Simulation summary

According to r2SCAN+rVV10, an unsupported (0001) nanosheet of 7 cation layers taken from the wurtzite polymorph of ZnO (P6_3mc) (2×2 lateral cell of 36 Å², positive face decorated with OH⁻ and negative face with H⁺, 2 per face per cell) (remark: not checked against measurements) has a mean cation q_Bader (cation layer 7 from the +P face) of 1.27 e.